Calculated properties

When Si GB diffusion in fcc Al (along the Σ3(112)[1-10] STGB) is calculated with DFT-PBEsol (remark: the same calculation in r2SCAN missed its lab check), the migration energy of the Si–vacancy pair on Al sites along [1-10] is 0.56 eV, the migration energy of the Si–vacancy pair on Al sites along [11-1] is 0.66 eV, the diffusion barrier of the Si interstitial or interstitialcy along [1-10] is 0.38 eV and the diffusion barrier of the Si interstitial or interstitialcy along [11-1] is 0.80 eV.